Computed values

Compound	Symmetry	Functional	Remark	Mixing energy relative to Rb$_{2}$MgI$_{4}$ and Rb$_{2}$MgCl$_{4}$ in the I4/mmm structure [meV per atom]
orthorhombic Rb$_{2}$MgICl$_{3}$	Immm	DFT (r2SCAN)	doubtful: the cell and its end members may not have kept one structure	74.63